Simulation summary

- perovskite SrTiO3 with 1 Ce for Ti in 8 formula units, stress-free, space group R3: DD-PBE0 on r2SCAN+rVV10 geometries (remark: not checked against measurements) calculated electronic band gap 4.08 eV
- gaseous PtCl4, name: platinum tetrachloride: ωB97M-V without VV10//ωB97X-D3(BJ) (remark: not checked against measurements) mean static electronic polarizability volume α′ 21.9 Å^3
- melt-quenched amorphous InGaZnO$_4$ (quench rate 3 K/ps), O atom (neighbours In at 2.05 Å (which has 5 O), In at 2.06 Å (4 O), In at 2.17 Å (5 O); 3.0 Å from the defect) at an O vacancy (charge +2; the missing O was bonded to 2 In, 1 Ga and 1 Zn; nearest metals In at 2.4 Å, In at 2.5 Å, Zn at 2.5 Å, Ga at 2.9 Å and Ga at 3.4 Å): HSE06 on r2SCAN geometries (remark: such values missed their lab check; a learned potential made the glass) ¹⁷O C_Q 6.80 MHz, asymmetry η$_Q$ of the quadrupole coupling tensor 0.33
- perovskite phase of DyAlO$_3$, stress-free Pnma crystal, a ≤ b ≤ c along the pseudocubic cell edges: r2SCAN+rVV10 (remark: not checked against measurements) mean angle subtended at a shared anion by adjacent octahedral cations 152.6 deg, greatest deviation of any interaxial angle from 90° 1.5 deg
- oxidation of the Si-Si bond in the silicon cluster model Si(SiH$_3$)$_2$(OH)-SiH$_3$ by H$_2$O$_2$ in aqueous solution, multistep oxidation in 1 M etchant with 6 extra explicit solvent waters: r2SCAN-D4/SMD//B3LYP-D4 (remark: this method missed its lab check; the change with temperature is unreliable) log10 of the pseudo-first-order Eyring rate constant per bond in s⁻¹ at 80 °C and 1 mol/L etchant 1.1
- gaseous aluminium triiodide (AlI3), Al atom (bonded to 3 I), isolated, in vacuum: PBEsol ΔSCF on r2SCAN+rVV10 geometries (remark: its lab check passed, but lacked some of these elements) Al 2p3/2 chemical shift referenced to the aluminum atom bonded to 3 Cl in the free AlCl$_3$ molecule -0.90 eV
- substitutional Sn at the Al site of the Σ5 (310)[001] symmetric tilt grain boundary in CsCl-type NiAl, most compressed Al substitutional site, solute coverage 1/0.78 nm⁻²: DFT-r2SCAN (remark: not checked against measurements) bulk-to-segregation-site energy difference for the solute, substitutional in bulk NiAl as reference (negative = exothermic segregation) 0.00 eV
- NbAs (I4$_1$md), free-standing (001) slab, 1.18 nm thick,, 8 atomic planes, different top and bottom terminations (top: Nb), ordered array of 8.3 H adatoms per nm² on the upper surface: PBEsol + non-self-consistent spin-orbit coupling on rescaled r2SCAN geometries (remark: functionals differ widely on its moments) DOS at E$_F$ per conductor atom 0.613 states/(eV atom)
- Hf(NH$_3$) adsorbed on HfN(100) exposing both Hf and N atoms: rev-vdW-DF2 (remark: the program warned about an electronic state) net adsorbate charge (Bader partitioning of the electron density) 0.35 e, adsorption-induced work function change at a coverage of one adsorbate per 1.03 nm² -0.89 eV, upper end of the adsorbate's harmonic vibrational spectrum 3389 cm^-1
- the aqueous cleavage of the Si-N bond of Si(OH)3-NH2 (a cluster model of silicon nitride) by water (helped by NH3), 3 further explicit waters, etchant at 1 mol/L, associative path: ωB97M-V/C-PCM//B3LYP-D4 (remark: this method missed its lab check; ωB97M-V's Si-N barriers are far below those from measured etch rates) Gibbs energy of activation at 25 °C taken as the largest increase from the reactants or any preceding minimum 53.7 kJ/mol, log10 of the pseudo-first-order Eyring rate constant per bond in s⁻¹ at 25 °C and 1 mol/L etchant 3.4
- formation of MoBr$_3$* and NH$_2$* from Mo(NH$_2$)Br$_3$* on the Mo/N-terminated (001) facet of β-phase Mo$_2$N: RPBE//rev-vdW-DF2 (remark: a reactant or product has no intact minimum; further bonds break past the saddle) E$_a$ from the adsorbed reactant 1.12 eV
- amorphous In-Ga oxide (In:Ga = 3:1), O atom (bonded to 2 In and 1 Ga at 1.90 to 2.09 Å), defect-free, quenched sample 2: r2SCAN with semicore states (remark: such values missed their lab check; a learned potential made the glass) ¹⁷O C_Q 5.41 MHz
- pristine Ru(0001), HfCl4 adsorbed on a full inhibitor layer of acetic acid (bound by AcOH → C2H3O2* + ½ H2; 7.6 per nm²), less one molecule per cell,, 1.57 nm² slab cell, gas phase at 10 Pa: transition-state theory on rev-vdW-DF2//r2SCAN+rVV10 (remark: not checked against measurements; the inhibitors move aside, over an unknown barrier; with estimated vibrations) base-10 logarithm of the equilibrium fractional coverage of the intact adsorbate at 250 °C, without reactions -6.2
- gaseous Hnacnac, name: N,N'-dimethyl-2,4-pentanediimine (enamine): PBE0-D3(BJ)//ωB97X-D3(BJ) IE_v 6.95 eV, adiabatic ionization potential 6.77 eV
- Si(OSiH$_3$)(OH)$_2$–OH in aqueous solution, unreacted, with the bond to be attacked shown as a dash: B3LYP-D4/C-PCM silicon–oxygen separation along the bond to the leaving group 1.633 Å
- amorphous multicomponent oxide with In, Ga and Zn cations in a mole ratio of 1:3:6, Zn atom (neighbours O at 1.90, 2.13, 2.15 and 2.41 Å; nearest metal Ga at 2.72 Å; 1.62 Å from the defect) at an O vacancy (charge +1; the missing O was bonded to 1 Ga and 2 Zn; nearest metals Zn at 1.6 Å, Ga at 1.8 Å, Zn at 2.4 Å, Zn at 2.6 Å and Ga at 2.8 Å): LAK on r2SCAN geometries (remark: a learned potential made the glass; this form is never the stable one in HSE06) s-orbital spin population in the atom's PAW sphere 0.045 electrons, p-projected spin density integrated over the atomic PAW sphere 0.040 electrons, local d spin magnetization in the PAW sphere 0.012 electrons
- vanadium- and nitrogen-doped tetragonal ZrO$_2$ (space group P42/nmc) with V on 12.5% of the cation sites and N on 6.25% of the anion sites, fully relaxed, single Zr$_{28}$V$_4$O$_{60}$N$_4$ SQS: r2SCAN+rVV10 (remark: the tetragonal cell is distorted, and is tetragonal only on average) V per cation 33.61 Å^3
- InP (F$\bar{4}$3m), strained along the (110) plane normal, no lateral cell relaxation: HSE06 on r2SCAN geometries (remark: not checked against measurements) theoretical strength in uniaxial strain estimated at the r2SCAN peak-stress strain 13.9 GPa
- gas-phase ion-pair formation e⁻ + MgH(OMe) → Mg(OMe)⁺ + H⁻ + e⁻: PBE0-D3(BJ)//ωB97X-D3(BJ) (remark: not checked against measurements) thermodynamic energy threshold E$_{thr}$ at 0 K 9.70 eV
- gas-phase reaction Sn(NMe2)3 → Sn(NMe2)2 + NMe2: a collision-limit estimate on CCSD(T)//PBE0-D3(BJ) (remark: not checked against measurements) log₁₀ of the upper-bound high-pressure-limit rate coefficient in s⁻¹ at 200 °C 10.6, log₁₀ of the upper-bound high-pressure-limit rate coefficient in s⁻¹ at 300 °C 12.1
- wz-Al$_{0.75}$Sc$_{0.25}$N with a cation-site Ga concentration of 8.33%, (0001) film under -3% biaxial strain, one quasirandom Al$_{32}$Sc$_{12}$Ga$_4$N$_{48}$ supercell, lowest of the unconstrained polarization-reversal paths found, 48 f.u. reversed: r2SCAN+rVV10 saddle-point volume per cation site 22.47 Å^3, lattice parameter ratio c/a of the transition-state structure 1.697, calculated electronic band gap (at the transition state) 3.67 eV
- Ta (Im$\bar{3}$m), strained along the (100) plane normal, no lateral cell relaxation: DFT-r2SCAN volumetric strain at a tensile strain of 18% 18.0 %
- isolated neutral V–Ir atom pair, for the lowest-energy unrestricted determinant found: scalar-relativistic ωB97M-V (remark: unlike r2SCAN's) net number of unpaired electrons at 0.35 Å 0.00
- amorphous In-Ga-O with In:Ga = 2:1, O atom (of a hydroxyl; neighbours In at 2.17 Å (which has 6 O), In at 2.21 Å (6 O), In at 2.34 Å (6 O); H at 1.007 Å; 1.01 Å from the defect) at interstitial H (charge -1; as a hydroxyl; nearest metals In at 2.4 Å, In at 2.6 Å, In at 2.7 Å, In at 2.8 Å and Ga at 3.1 Å): DFT-r2SCAN (remark: not checked against measurements; a learned potential made the glass; metals trap two of the electrons, and in HSE06 such forms are almost never as stable as charge +1; without the cell's charged background, about 0.2 eV higher per unit of positive charge; with the core hole its sign may differ) initial-state O 1s core-level binding energy shift relative to the O average in the defect-free film 0.86 eV, O 1s BE shift (initial state only, same atom, defective minus pristine) 1.67 eV